Compound; System; Functional; Remark; Result
unpassivated (110) face of rutile-structured TiO2; ordered monolayer of the phosphonic acid C11H25O4P (R-PO(OH)2 → RPO3H* + H*, R = 11-hydroxyundecyl, H* on a surface anion), grafting density 5.23 molecules/nm², 2 per simulation cell; r2SCAN+rVV10 on rev-vdW-DF2 geometries; "not checked against measurements; sensitive to the slab's thickness; not every molecule is bonded to the surface; protons moved, so the layer isn't quite the equation's product"; SAM formation energy per molecule vs the unfunctionalized surface and gas-phase precursor (negative if exothermic) -3.01 eV
8-formula-unit perovskite CaTiO3 cell containing 2 Er in place of Ti and 1 vacant O site; lowest-energy configuration found, zero stress, space group P1, pseudocubic axes with a ≤ b ≤ c; PBEsol on r2SCAN+rVV10 geometries; this method missed its lab check; "optical dielectric constant ε_opt (E ∥ a) 5.06; ε^∞_bb 4.97; clamped-ion dielectric constant in the c direction 4.78"
aluminum nitride (AlN); N–B complex (N_{i}–B_{Al}), charge 0, spin 1/2, about Cs symmetry, nucleus: N with 1 N at 1.36 Å, 1 B at 1.51 Å and 3 Al at 2.07 to 2.29 Å, part of the defect and with the most spin; PBEsol on HSE06 geometries; -; "¹⁴N isotropic hyperfine coupling constant 14.2 MHz; ¹⁴N anisotropic hyperfine constant b (A∥ = a + 2b) 27.6 MHz; ¹⁴N nuclear quadrupole coupling constant -4.42 MHz; spin-up minus spin-down electron count in the atom's Voronoi cell 0.517 electrons"
an O vacancy in amorphous In-Ga-Zn oxide (In:Ga:Zn = 2:1:2); -; r2SCAN; "a learned potential made the glass; not checked against measurements; the RPA puts such levels lower in energy"; sample-to-sample standard deviation of the ε(+2/0) charge transition level, each charge state at its most stable site 0.17 eV